DFT results

At the HSE06 ΔSCF on r2SCAN geometries level, a N interstitial in monoclinic zirconium(IV) oxide (charge +1, atom: Zr with 7 O at 2.07 to 2.33 Å and 1 N at 2.47 Å, 2.5 Å from the defect) (remark: such values missed their lab check, which had only other elements) shows a Zr 3d core-level shift (CLS) referenced to the ideal bulk crystal of 0.09 eV.

According to HSE06 ΔSCF, a Zr atom (bonded to 6 O at 1.91 to 2.22 Å; 1.7 Å into the monoclinic ZrO2 from the interface) in a stack of m-ZrO2(001) on a-SiO2 (remark: atoms' shifts narrowly missed their lab check; one small model of the interface) has a Zr 3d core-level shift (CLS) referenced to the mean binding energy within the m-ZrO2 layer of -0.30 eV.

At the PBEsol ΔSCF on HSE06 geometries level, a Zr atom (bonded to 6 O at 2.00 to 2.30 Å; 2.5 Å from the defect's centre; 5.0 Å into the amorphous ZrO2 from the interface) at an O vacancy (charge +2; 3.1 Å into the amorphous ZrO2 from the interface) in a stack of amorphous Al2O3 capped with amorphous ZrO2 (remark: atoms' shifts narrowly missed their lab check; one small model of the interface; includes a wider rearrangement of the stack) shows a zirconium 3d binding energy minus its average over the interior of the amorphous ZrO2 lacking the defect of 0.24 eV, an initial-state Zr 3d CLS vs. the mean line of the defect-free a-ZrO2 interior of 0.23 eV and a core-hole relaxation contribution to the Zr 3d chemical shift vs. the defect-free a-ZrO2 interior average of 0.01 eV.

According to PBEsol ΔSCF on r2SCAN geometries, the complex formed by a H interstitial and a H interstitial in hafnium zirconate (HfZrO4) (Pc) (polar orthorhombic phase, Hf and Zr in alternate (001) planes, charge 0, atom: Zr with 7 O at 2.07 to 2.37 Å and 2 H at 2.08 to 2.30 Å, 2.1 Å from the defect) (remark: such values missed their lab check, which had only other elements) has a Zr 3d core-level shift (CLS) referenced to the ideal bulk crystal of 0.05 eV.

At the HSE06 ΔSCF level, a Zr atom (bonded to 6 O at 2.01 to 2.36 Å; 2.2 Å from the defect's centre; 3.7 Å into the orthorhombic Hf0.5Zr0.5O2 from the interface) at an O vacancy (charge 0; 1.8 Å into the orthorhombic Hf0.5Zr0.5O2 from the interface) in a stack of o-phase Hf0.5Zr0.5O2(100) on an amorphous SiO2 layer (remark: atoms' shifts narrowly missed their lab check; one small model of the interface; the alloy is an ordered stand-in) shows a core-level Zr 3d binding-energy shift (relative to the mean line inside the orthorhombic Hf0.5Zr0.5O2 without the defect) of -1.19 eV.

At the PBEsol ΔSCF on r2SCAN geometries level, a Zr atom (bonded to 7 O at 2.08 to 2.25 Å and 1 H at 2.38 Å; bonded to the added H; 2.7 Å into the orthorhombic Hf0.5Zr0.5O2 from the electrode's outer plane that the polarization points towards) at interstitial H (0.4 Å outside the electrode's outer plane that the polarization points towards) in a stack of o-phase Hf0.5Zr0.5O2 with W(001) top and bottom electrodes and 6.0 added O per nm² (remark: atoms' shifts narrowly missed their lab check; one small model of the interface; the stack has a lower, rebuilt form; without the defect, a final state screened by an electron from the metal, up to 1 eV under the poorly screened one; a final state screened by an electron from the metal, up to 1 eV under the poorly screened one) shows a Zr 3d binding energy shift with respect to the same atom without the defect of 0.21 eV, a Zr 3d chemical shift due to initial-state effects, relative to the same atom in the defect-free system of 0.15 eV and a contribution of final-state screening to the zirconium 3d XPS shift compared with the same atom without the defect of 0.06 eV.